DFT results

At the optB88-vdW level, the (100) surface plane of niobium germanide Nb₃Ge₂ (P4/mbm) (t_film = 13.6 Å) (remark: doubtful: it includes the strain energy of another functional's geometry) shows a surface energy of 2.07 J/m².

At the rev-vdW-DF2 level, the (100) surface of In2Ga3As2Sb3 (Imm2) (4.3 Å film) (remark: doubtful: it includes the strain energy of another functional's geometry) shows a surface energy of 0.47 J/m².

According to PBEsol, the (10-10) surface of In3SbTe2 (P-3m1) (3.7 Å film) has a surface energy of 0.54 J/m².

According to r²SCAN, the (11-20) surface of Co4Pd (R-3m) (7.6 Å film) has a surface energy of 2.06 J/m².

At the r²SCAN level, the (110) surface of Rb2NaNiF6 (Fm-3m) (11.8 Å film) (remark: doubtful: the reference from which the result counts may be unsound) shows a surface energy of 0.20 J/m².

According to BEEF-vdW, the (110) surface plane of Hf-Ru-Co compound Hf₅Ru₄Co (P4/mmm) (t_film = 9.1 Å) (remark: doubtful: it includes the strain energy of another functional's geometry) has a surface energy of 2.26 J/m².

At the MACE-MPA-0 (machine-learned potential) level, the (100) surface of NiSn4 (P4/nbm) (12.5 Å film) shows a surface energy of 0.55 J/m².

According to PET-MAD-S 1.6 (machine-learned potential), the (100) surface plane of lanthanum nickel silicide LaNi₂Si₂ (P4/nmm) (t_film = 4.0 Å) has a surface energy of 1.43 J/m².